Li6AgZn (R-3m, no. 166), neutral Li-on-Ag antisite, periodic cell with 32 atoms | PBEsol | mean radial displacement of the defect's first coordination shell (positive outward) 0.083 Å | greatest distance moved by any host atom 0.083 Å
Zn3S2Se (P2_1, no. 4), neutral Se-on-S antisite (site 2 of 2), 24 atoms per supercell, pure elements as reference | PBEsol | defect formation enthalpy ΔHf 0.3 eV
CdAsSe3 (R-3, no. 148) | optB88-vdW | stiffness matrix element C44 11.84 GPa | frequency of the highest optical mode at Γ in the computed cell 267.4 cm-1 | Poisson's ratio νH in the Hill approximation 0.292
HfO2 (Pbca), (001) surface, 5.1 Å film | PBE | ionization potential 7.3 eV